Simulation summary

r2SCAN gives the (001) face of 6H-perovskite Ba3CaSb2O9 (half a layer of Ca termination above O) an occupied surface-state energy referenced to the valence band top of 0.21 eV, an E_CBM − ESS (lowest unoccupied surface state) of 0.83 eV and a directionally averaged tensile surface stress of -0.2 N/m.
r2SCAN with HSE06 band edges gives a Li_Sr center in B1 O3 Sb1 Sr3 [P6_3/mmc, #194] (4f site at (1/3, 2/3, 0.61)) (remark: further charges may be stable) a (0/−) CTL above the VBM of 1.03 eV and a (0/−) CTL below the CBM of 1.90 eV.